Simulation summary

the reaction Al(CH3)F2* → Al(CH3)F* + F* on Al/Ir-terminated IrAl(110) by rev-vdW-DF2 => aluminum-fluorine distance in the activated complex (bond being broken) 3.06 Å, magnitude of the TS imaginary frequency with the slab atoms held fixed 82 1/cm, total net Bader charge of the adsorbed species in the TS geometry -0.37 e, ZPE difference between transition state and initial state -0.03 eV
dissociation of adsorbed AlF into adsorbed Al and adsorbed F on Al/Rh-terminated RhAl(110) by rev-vdW-DF2 => aluminum-fluorine distance in the activated complex (bond being broken) 2.39 Å, magnitude of the TS imaginary frequency with the slab atoms held fixed 136 1/cm, total net Bader charge of the adsorbed species in the TS geometry 0.19 e, ZPE difference between transition state and initial state -0.03 eV
Al(C₂H₅)F₂(ads) → Al(C₂H₅)F(ads) + F(ads) on Al-terminated Al₃Ta(110) by rev-vdW-DF2 => aluminum-fluorine distance in the activated complex (bond being broken) 2.64 Å, magnitude of the TS imaginary frequency with the slab atoms held fixed 105 1/cm, ZPE difference between transition state and initial state -0.02 eV
the reaction Al(CH3CH(CH2)CH3)F2* → Al(CH3CH(CH2)CH3)F* + F* on Al-terminated γ-TiAl(110) by rev-vdW-DF2 => aluminum-fluorine distance in the activated complex (bond being broken) 3.30 Å, magnitude of the TS imaginary frequency with the slab atoms held fixed 117 1/cm, total net Bader charge of the adsorbed species in the TS geometry -1.52 e, ZPE difference between transition state and initial state -0.03 eV
dissociation of adsorbed Al(CH₃)₂F into adsorbed Al(CH₃)₂ and F on the Al/Ni-terminated NiAl(110) surface by rev-vdW-DF2 => aluminum-fluorine distance in the activated complex (bond being broken) 3.08 Å, magnitude of the TS imaginary frequency with the slab atoms held fixed 43 1/cm, total net Bader charge of the adsorbed species in the TS geometry -0.36 e, ZPE difference between transition state and initial state -0.03 eV
AlF₂(a) → AlF(a) + F(a) on the Mo(110) facet by rev-vdW-DF2 => aluminum-fluorine distance in the activated complex (bond being broken) 2.34 Å, magnitude of the TS imaginary frequency with the slab atoms held fixed 158 1/cm, total net Bader charge of the adsorbed species in the TS geometry -0.37 e, ZPE difference between transition state and initial state -0.03 eV
AlH₂F(ads) → AlH₂(ads) + F(ads) on Al-terminated Al₃Ti(110) by rev-vdW-DF2 => aluminum-fluorine distance in the activated complex (bond being broken) 3.05 Å, magnitude of the TS imaginary frequency with the slab atoms held fixed 121 1/cm, total net Bader charge of the adsorbed species in the TS geometry -1.49 e, ZPE difference between transition state and initial state -0.03 eV